r²SCAN predicts that trigonal Ga<sub>3</sub>Mn<sub>4</sub>V<sub>2</sub> (space group P-3m1) has an avg. Bader vol. (V) of 12.2 Å^3, an avg. Bader vol. (Mn) of 13.5 Å^3 and an avg. Bader vol. (Ga) of 16.1 Å^3. r2SCAN+rVV10 gives Cs3AgPb2Br9 (space group P-3m1) an avg. Bader vol. (Cs) of 42.1 Å^3, an avg. Bader vol. (Ag) of 17.8 Å^3, an avg. Bader vol. (Pb) of 22.7 Å^3 and an avg. Bader vol. (Br) of 39.8 Å^3. r2SCAN+rVV10 predicts that monoclinic CrNi<sub>2</sub>Te<sub>3</sub> (space group P2<sub>1</sub>/m) has an avg. Bader vol. (Ni) of 13.0 Å^3, an avg. Bader vol. (Cr) of 11.6 Å^3 and an avg. Bader vol. (Te) of 31.6 Å^3. r2SCAN+U gives Na2PuCl5 (space group #63) an avg. Bader vol. (Na) of 9.8 Å^3, an avg. Bader vol. (Pu) of 21.2 Å^3 and an avg. Bader vol. (Cl) of 36.3 Å^3. r²SCAN predicts that YRhGe (space group P-62m) has an avg. Bader vol. (Y) of 14.5 Å^3, an avg. Bader vol. (Rh) of 20.8 Å^3 and an avg. Bader vol. (Ge) of 20.2 Å^3. r²SCAN gives Sc3Ni4Ge4 (space group Immm) an avg. Bader vol. (Sc) of 10.8 Å^3, an avg. Bader vol. (Ni) of 13.8 Å^3 and an avg. Bader vol. (Ge) of 19.1 Å^3. r²SCAN predicts that rhombohedral InAgPtBa (space group R3m) has an avg. Bader vol. (Ba) of 29.3 Å^3, an avg. Bader vol. (Pt) of 29.6 Å^3, an avg. Bader vol. (Ag) of 25.4 Å^3 and an avg. Bader vol. (In) of 24.1 Å^3. r2SCAN+rVV10 gives rhombohedral Ce<sub>3</sub>NaCs<sub>3</sub>Te<sub>8</sub> (space group R-3m) an avg. Bader vol. (Cs) of 41.3 Å^3, an avg. Bader vol. (Na) of 10.3 Å^3, an avg. Bader vol. (Ce) of 21.5 Å^3 and an avg. Bader vol. (Te) of 51.6 Å^3. r²SCAN predicts that Sc4Zn3Si (space group R-3m) has an avg. Bader vol. (Sc) of 12.1 Å^3, an avg. Bader vol. (Zn) of 22.7 Å^3 and an avg. Bader vol. (Si) of 28.4 Å^3. r²SCAN gives cubic Rh<sub>2</sub>HfMg (space group Fm-3m) an avg. Bader vol. (Mg) of 5.2 Å^3, an avg. Bader vol. (Hf) of 12.9 Å^3 and an avg. Bader vol. (Rh) of 22.6 Å^3. r²SCAN gives rhombohedral Rb<sub>2</sub>SrSe<sub>2</sub>O<sub>6</sub> (space group R-3m) an avg. Bader vol. (Rb) of 25.5 Å^3, an avg. Bader vol. (Sr) of 17.0 Å^3, an avg. Bader vol. (Se) of 17.2 Å^3 and an avg. Bader vol. (O) of 17.5 Å^3. r2SCAN+rVV10 gives tetragonal Bi<sub>2</sub>SnSr<sub>2</sub> (space group P4/mbm) an avg. Bader vol. (Sr) of 21.6 Å^3, an avg. Bader vol. (Sn) of 42.3 Å^3 and an avg. Bader vol. (Bi) of 42.8 Å^3. r²SCAN gives HfMoSn (space group I4mm) an avg. Bader vol. (Hf) of 15.1 Å^3, an avg. Bader vol. (Mo) of 20.8 Å^3 and an avg. Bader vol. (Sn) of 21.8 Å^3. r²SCAN gives Sr5ZrTi4O15 (space group P4/mmm) an avg. Bader vol. (Sr) of 16.0 Å^3, an avg. Bader vol. (Zr) of 9.2 Å^3, an avg. Bader vol. (Ti) of 6.8 Å^3 and an avg. Bader vol. (O) of 13.0 Å^3. r²SCAN predicts that monoclinic YNa<sub>3</sub>F<sub>7</sub> (space group Cm) has an avg. Bader vol. (Na) of 8.2 Å^3, an avg. Bader vol. (Y) of 12.2 Å^3 and an avg. Bader vol. (F) of 16.1 Å^3. r²SCAN predicts that triclinic WSrON<sub>2</sub> (space group P1) has an avg. Bader vol. (Sr) of 15.6 Å^3, an avg. Bader vol. (W) of 9.6 Å^3, an avg. Bader vol. (O) of 12.5 Å^3 and an avg. Bader vol. (N) of 13.3 Å^3. r²SCAN predicts that NbVW (space group Imma) has an avg. Bader vol. (Nb) of 15.8 Å^3, an avg. Bader vol. (V) of 12.1 Å^3 and an avg. Bader vol. (W) of 20.9 Å^3. r²SCAN gives Zr5Ga2Bi (space group I4/mcm) an avg. Bader vol. (Zr) of 18.4 Å^3, an avg. Bader vol. (Ga) of 23.0 Å^3 and an avg. Bader vol. (Bi) of 32.0 Å^3. r2SCAN+U gives Ra2CuTeO6 (space group C2/m) an avg. Bader vol. (Ra) of 25.5 Å^3, an avg. Bader vol. (Cu) of 9.4 Å^3, an avg. Bader vol. (Te) of 8.4 Å^3 and an avg. Bader vol. (O) of 13.3 Å^3. r²SCAN predicts that CaLa2Si6 (space group P6/mmm) has an avg. Bader vol. (Ca) of 14.2 Å^3, an avg. Bader vol. (La) of 22.5 Å^3 and an avg. Bader vol. (Si) of 22.2 Å^3. r2SCAN+rVV10 predicts that trigonal AgLiI<sub>2</sub> (space group P3m1) has an avg. Bader vol. (Li) of 4.1 Å^3, an avg. Bader vol. (Ag) of 25.1 Å^3 and an avg. Bader vol. (I) of 51.4 Å^3. r2SCAN+rVV10 gives C3H7NO4 (space group Pna21) an avg. Bader vol. (C) of 7.0 Å^3, an avg. Bader vol. (H) of 4.8 Å^3, an avg. Bader vol. (O) of 16.2 Å^3 and an avg. Bader vol. (N) of 6.6 Å^3. r²SCAN predicts that orthorhombic SnIn<sub>3</sub>Ba (space group Cmcm) has an avg. Bader vol. (Ba) of 30.9 Å^3, an avg. Bader vol. (In) of 30.1 Å^3 and an avg. Bader vol. (Sn) of 34.5 Å^3. r²SCAN gives tetragonal Ir<sub>2</sub>Mn<sub>2</sub>Ti<sub>2</sub>GeSi (space group P-4m2) an avg. Bader vol. (Ti) of 8.6 Å^3, an avg. Bader vol. (Mn) of 11.6 Å^3, an avg. Bader vol. (Ir) of 19.6 Å^3, an avg. Bader vol. (Ge) of 13.0 Å^3 and an avg. Bader vol. (Si) of 11.4 Å^3.